DFT results

substitutional Ru on Al sites at the NiAl(110)/O-terminated α-quartz SiO₂(0001) coincidence interface, one solute per 1.74 nm² of interface, lattice-matched at 15:8 surface cells with a 30° twist, mismatch strain of 2.9% and 0.8% taken up by SiO₂ by GGA-PBEsol (remark: not checked against measurements; an idealized interface, with no sites tried inside the SiO2; the partner has distorted) => segregation energy from a substitutional site in bulk NiAl (negative if bound) (most stable site) -0.17 eV
Mo_Ni at the NiAl(110)//Ru(0001) CSL interface, one impurity atom per 0.93 nm², near-coincidence match of 8:15 surface cells, in-plane rotation 30°, misfit accommodated by straining the ruthenium -0.2% and -2.2% by r²SCAN (remark: not checked against measurements; an idealized interface, with no sites tried inside the Ru) => segregation energy from a substitutional site in bulk NiAl (negative if bound) (most stable site) -0.71 eV
Co replacing Ni at the coincidence heterointerface of NiAl(110) and the Si-terminated (111) face of 3C-SiC, one solute per 1.16 nm² of interface, lattice-matched at 10:14 surface cells with a 10.9° twist, mismatch strain of 1.4% and -0.6% taken up by SiC by RPBE (remark: not checked against measurements; an idealized interface, with no sites tried inside the SiC) => segregation energy from a substitutional site in bulk NiAl (negative if bound) (most stable site) -0.15 eV
Cu substituting for Al at the coincidence interface of NiAl(110) with N-terminated wurtzite AlN(000-1), one solute atom per 0.93 nm², matched at 8:11 surface cells, rotated by 12.4°, AlN strained by 3.7% and -2.7% by r²SCAN (remark: not checked against measurements; an idealized interface, with no sites tried inside the AlN) => segregation energy from a substitutional site in bulk NiAl (negative if bound) (most stable site) -0.32 eV